We ran rev-vdW-DF2 on (CH₃)₂NNH₂ adsorbed on F-precovered Ru(0001) with 11.8 F atoms per nm² (slab area 1.02 × 10⁻¹⁴ cm² per cell) (remark: this method missed its lab check on clean surfaces) and found that its adsorption energy (negative if bound) is -2.20 eV and its change in adsorption energy from the clean surface (positive if weaker) is -0.40 eV.

We ran ωB97M-V//r²SCAN+rVV10 on RuO$_4$ adsorbed on aminated monoclinic HfO$_2$ (001) with surface densities of 3.8 bridging NH$_2$ and 3.8 bridging OH per nm² (molecular adsorption, coverage 0.95 nm⁻²) (remark: not checked against measurements; the surface is metastable, as it has a lower form) and found that its adsorption energy (negative if bound) is -0.52 eV.

When cyclo[C(CH$_3$)(SiI$_3$)CHCHCHCH]* on ZrSi$_2$(021), Si termination, indexed with c < a < b is calculated with optB88-vdW//rev-vdW-DF2 (remark: the same calculation in rev-vdW-DF2 missed its lab check), the adsorption energy (negative if bound) is -1.31 eV and the formation energy (against CH4(g), SiH4(g), HI(g) and H2(g)) is 2.97 eV.

We ran r²SCAN+rVV10//rev-vdW-DF2 on MoI$_4$ on NH-precovered Mo(110) (10.7 NH/nm²) (1.12 nm² of surface per periodic cell) (remark: the same calculation in rev-vdW-DF2 missed its lab check on clean surfaces; the layer rearranges into a higher form than its reference, and a lower one may exist) and found that its adsorption energy (negative if bound) is -2.96 eV.

When iPrOH adsorbed on chlorinated rutile TiO2(110), with 2.6 terminal Cl and 2.6 bridging Cl per nm² (molecular adsorption, coverage 0.87 nm⁻²) is calculated with HSE06-D3//r²SCAN+rVV10 (remark: not checked against measurements; depends on the slab's thickness), the adsorption energy (negative if bound) is -1.66 eV.

When SiH3N(CH3)2 adsorbed on Si-terminated CoSi2(111) precovered with 9.0 Cl per nm² (1.12 nm² cell) is calculated with RPBE//rev-vdW-DF2 (remark: the same calculation in rev-vdW-DF2 missed its lab check on clean surfaces; the surface itself rearranges; may include a further rebuilding of the surface), the adsorption energy (negative if bound) is 0.14 eV.

When acetylacetone (enol) adsorbed on AlN(0001), with OH on three in four of the top Al atoms and H2O on the rest (molecular adsorption, coverage 1.00 nm⁻²) is calculated with RPBE-D3//r²SCAN+rVV10 (remark: not checked against measurements; the slab has an unscreened polarization field; the surface is metastable, as it has a lower form), the adsorption energy (negative if bound) is -0.55 eV.

We ran r²SCAN+rVV10//rev-vdW-DF2 on adsorbed CO on the Al/Cu-terminated (001) facet of the η2 phase of CuAl (lattice parameters a > c > b) (remark: the same calculation in rev-vdW-DF2 missed its lab check) and found that its adsorption energy (negative if bound) is -0.79 eV and its formation energy (against CH4(g), H2O(g) and H2(g)) is 2.28 eV.

When AlI3 adsorbed on Al-terminated Al3Ta(110) precovered with 8.6 CH3O per nm² (1.4 nm² cell) is calculated with RPBE//rev-vdW-DF2 (remark: the same calculation in rev-vdW-DF2 missed its lab check on clean surfaces; an adsorbed state may be short-lived; the layer has a lower arrangement that the search missed), the adsorption energy (negative if bound) is 0.19 eV.

When surface-bound CH$_3$I on silicon-terminated Mo$_5$Si$_3$(110) is calculated with rev-vdW-DF2 (remark: this method missed its lab check), the adsorption energy (negative if bound) is -0.91 eV and the formation energy (against CH4(g), HI(g) and H2(g)) is -0.25 eV.

We ran r²SCAN+rVV10 on pyridine adsorbed on Pt(111), with a quarter layer of O in fcc hollows (2×2) (molecular adsorption, coverage 0.94 nm⁻²) (remark: not checked against measurements; at best metastable, as a reacted form is lower in r2SCAN+rVV10) and found that its adsorption energy (negative if bound) is -1.45 eV.

We ran rev-vdW-DF2 on Co(tmeda)Cl2 adsorbed on Co/Si-terminated CoSi(100) precovered with 20.5 Co per nm² (1.56 nm² cell, tmeda: tetramethylethylenediamine) (remark: this method missed its lab check on clean surfaces; an adsorbed state may be short-lived; it may split as it lands) and found that its adsorption energy (negative if bound) is -3.24 eV.